monoclinic FeCo3Ni2 in C2/m
functional: PBEsol+DMFT
largest paramagnetic-state d-shell local moment at long times: 2.049 μB
largest instantaneous d-shell magnetic moment: 2.496 μB

MnN in I4/mmm, B substituting for N, 1 in 16
functional: PBEsol+DMFT
largest paramagnetic-state d-shell local moment at long times: 3.317 μB
largest instantaneous d-shell magnetic moment: 3.562 μB

tetragonal Pt5Au in P4/mmm, Ni_Pt (site 3 of 3), 10% Ni doping
functional: PBEsol+DMFT
largest paramagnetic-state d-shell local moment at long times: 0.481 μB
largest instantaneous d-shell magnetic moment: 1.060 μB

rhombohedral Fe2Co3(10-11) in R-3m, 8.5 Å thin film
functional: PBEsol+DMFT
remark: not the ground state
largest paramagnetic-state d-shell local moment at long times: 2.392 μB
largest instantaneous d-shell magnetic moment: 2.684 μB

cubic MnIr3 in Pm-3m, V_Ir^{0}, supercell of 32 atoms
functional: PBEsol+DMFT
largest paramagnetic-state d-shell local moment at long times: 2.107 μB
largest instantaneous d-shell magnetic moment: 2.806 μB

tetragonal Mn4Co3Ni(100) in I4/mmm, 4.0 Å thin film
functional: PBEsol+DMFT
largest paramagnetic-state d-shell local moment at long times: 3.663 μB
largest instantaneous d-shell magnetic moment: 3.790 μB

tetragonal Pd2NiAu in P4/mmm, Ag_Au, 25% Ag doping
functional: PBEsol+DMFT
largest paramagnetic-state d-shell local moment at long times: 0.856 μB
largest instantaneous d-shell magnetic moment: 1.065 μB

GdRuSi in P4/nmm
functional: PBEsol+DMFT
largest paramagnetic-state d-shell local moment at long times: 0.059 μB
largest instantaneous d-shell magnetic moment: 1.434 μB
mass enhancement m*/m: 1.045

CoPt in I41/amd, (001) surface, 9.4 Å film
functional: PBEsol+DMFT
largest paramagnetic-state d-shell local moment at long times: 1.725 μB
largest instantaneous d-shell magnetic moment: 1.956 μB
mass enhancement m*/m: 3.339

cubic Ti2CrCo in Fm-3m, Nb_Ti, 1 out of 16
functional: PBEsol+DMFT
remark: doubtful: the result may owe much to the strain of another method's geometry
largest paramagnetic-state d-shell local moment at long times: 1.164 μB
largest instantaneous d-shell magnetic moment: 2.242 μB

Co4CuGa5 in P4/mmm
functional: PBEsol+DMFT
largest paramagnetic-state d-shell local moment at long times: 0.266 μB
largest instantaneous d-shell magnetic moment: 1.376 μB
mass enhancement m*/m: 1.502

Cu2Sb-type MnAlGe in P4/nmm, Au substituting for Ge, 1 in 8
functional: PBEsol+DMFT
largest paramagnetic-state d-shell local moment at long times: 1.996 μB
largest instantaneous d-shell magnetic moment: 2.606 μB

cubic NbRhSb(110) in F-43m, 10.9 Å thin film
functional: PBEsol+DMFT
largest paramagnetic-state d-shell local moment at long times: 0.602 μB
largest instantaneous d-shell magnetic moment: 1.888 μB
mass enhancement m*/m: 1.349

LuCr4Al8 in I4/mmm
functional: PBEsol+DMFT
largest paramagnetic-state d-shell local moment at long times: 0.699 μB
largest instantaneous d-shell magnetic moment: 2.119 μB

tetragonal Co2NiAl in P4/mmm, V_Ni^{0}, supercell of 32 atoms
functional: PBEsol+DMFT
largest paramagnetic-state d-shell local moment at long times: 0.742 μB
largest instantaneous d-shell magnetic moment: 1.547 μB

orthorhombic CoNiAs(010) in Pnma, 3.5 Å thin film
functional: PBEsol+DMFT
largest paramagnetic-state d-shell local moment at long times: 0.987 μB
largest instantaneous d-shell magnetic moment: 1.627 μB
mass enhancement m*/m: 2.739

monoclinic Ti3V2N4(001) in C2/m, 12.4 Å thin film
functional: PBEsol+DMFT
largest paramagnetic-state d-shell local moment at long times: 0.769 μB
largest instantaneous d-shell magnetic moment: 1.989 μB
mass enhancement m*/m: 1.522

rhombohedral TiTaC2 in R-3m
functional: PBEsol+DMFT
largest paramagnetic-state d-shell local moment at long times: 0.043 μB
largest instantaneous d-shell magnetic moment: 1.506 μB

monoclinic NiPtBi2O8 in P2/m, Zr_Bi, 1 out of 4
functional: PBEsol+DMFT
largest paramagnetic-state d-shell local moment at long times: 1.525 μB
largest instantaneous d-shell magnetic moment: 1.699 μB

tetragonal WRu4Al3(100) in I4/mmm, 6.4 Å thin film
functional: PBEsol+DMFT
largest paramagnetic-state d-shell local moment at long times: 0.112 μB
largest instantaneous d-shell magnetic moment: 1.482 μB
mass enhancement m*/m: 1.122

FeTa2O6 in C2/m, (010) surface, 7.5 Å film
functional: PBEsol+DMFT
largest paramagnetic-state d-shell local moment at long times: 3.870 μB
largest instantaneous d-shell magnetic moment: 3.889 μB

trigonal MgV2O4 in P3m1, Mn_V (site 6 of 6), 1 out of 12
functional: PBEsol+DMFT
largest paramagnetic-state d-shell local moment at long times: 4.784 μB
largest instantaneous d-shell magnetic moment: 4.807 μB

hexagonal Ti2Cu3Al(10-10) in P63/mmc, 8.5 Å thin film
functional: PBEsol+DMFT
largest paramagnetic-state d-shell local moment at long times: 0.915 μB
largest instantaneous d-shell magnetic moment: 1.857 μB
mass enhancement m*/m: 1.661

cubic Mn7Co in Fm-3m, Cu_Co, 1 out of 4
functional: PBEsol+DMFT
largest paramagnetic-state d-shell local moment at long times: 0.725 μB
largest instantaneous d-shell magnetic moment: 2.147 μB